With hybrid DFT (HSE06), we obtain for Hf adsorbed on free-standing single-layer 2H-MoS2 (remark: the same atoms are lower as another defect; such sites, shapes and spins missed their lab check) a Bader charge of Hf for the defect in charge state +1 of 1.25 e, a net spin magnetic moment (q = 0) of 0.0 μ_B, a shortest Hf–S interatomic distance at charge 0 of 2.36 angstrom, a Hf atom height h relative to the outer atomic plane of the sheet at charge 0 of 0.50 angstrom, a Bader charge of Hf for the defect in charge state 0 of 1.72 e and a net spin magnetic moment (q = -1) of 1 μ_B.

Calculations on the reaction Zr* + F* + Al(CH3)3(g) → Zr(CH3)* + AlF(CH3)2(g) at a top Zr atom (originally bonded to 6 F) on β-ZrF4(-111) slab (simulation cell with a 1.80 nm² cross-section parallel to the surface) with r2SCAN+rVV10 (remark: not checked against measurements) yield a ligand-uptake reaction energy of 0.33 eV.

With PBEsol ΔSCF on r2SCAN+rVV10 geometries, we obtain for a Si atom (in Cl4HOSi2; bonded to 3 Cl and Si) of the adsorbed product of the step O-Si(SiCl3)Cl2* + H2O → O-Si(SiCl3)Cl(OH)* + HCl (earlier: Si2Cl6 binds at O-H and loses Cl as HCl; SiCl3 = trichlorosilyl) on (101)-oriented α-cristobalite SiO2 with a single-silanol surface concentration of 4.9 × 10¹⁴ cm⁻² (coverage 0.61 × 10¹⁴ cm⁻²) (remark: its lab check passed, but had no case like this; the product may have lower forms) a Si 2p3/2 BE (vs. E_vac of the adsorbate-free surface, one-point calibration to experiment) of 108.61 eV and a Si 2p3/2 relative binding energy (substrate line set to zero) of 0.20 eV.

With CCSD(T)//PBE0-D3(BJ), we obtain for the gas-phase reaction AlH2(SiMe3) → AlH2 + SiMe3 (remark: not checked against measurements) a BDE at 298 K of 285.8 kJ mol⁻¹.

Calculations on an O atom (bonded to 1 In and 2 Zn; to 1 In and 3 Zn without the defect; 3.18 Å from the defect) at an O vacancy (charge +2; the missing O was bonded to 1 In and 3 Zn; nearest metals Zn at 1.9 Å, In at 2.6 Å, Zn at 2.7 Å, Zn at 2.7 Å and Zn at 3.1 Å) in amorphous In-Zn oxide (In:Zn = 1:3) with LAK on r2SCAN geometries (remark: such values missed their lab check; a learned potential made the glass) yield a ¹⁷O quadrupolar coupling constant C_Q of -4.44 MHz.

Calculations on the reaction HfCl* + F* + SiCl4(g) → HfCl2* + SiFCl3(g) at a top Hf atom (originally bonded to 6 F) on (100) HfF4 (simulation cell with a 1.52 nm² cross-section parallel to the surface) with ωB97M-V//r2SCAN+rVV10 (remark: not checked against measurements; a state may be metastable) yield a ligand-uptake reaction energy of -0.21 eV.

Calculations on a surface O atom (bonded to 2 Al, and to O of the adsorbate; 2.0 Å below the adsorbate-free surface's top heavy atom) beside adsorbed atomic O on amorphous Al2O3 with a surface fluorine density of 7.2 nm⁻² (coverage 0.90 × 10¹⁴ cm⁻²) with HSE06 ΔSCF on r2SCAN+rVV10 geometries (remark: its lab check passed, but had no case like this; one small patch, and a learned potential made the glass; the surface is metastable, as it has a lower form; a bond of the surface opens) yield an O 1s BE (vs. E_vac of the adsorbate-free surface, one-point calibration to experiment) of 539.69 eV and an O 1s relative binding energy (substrate line set to zero) of 1.98 eV.

Calculations on substitutional Hf on the Mo site at an edge dislocation with a ⟨100⟩ Burgers vector in cubic molybdenum (Mo) (Im-3m) (b = ⟨100⟩, line direction ⟨011⟩, slip plane (011), defect spacing of 8.9 Å along the line) with RPBE on PBEsol geometries (remark: the same calculation in r2SCAN missed its lab check in other metals) yield an E_b to the dislocation, positive if attractive of 0.90 eV.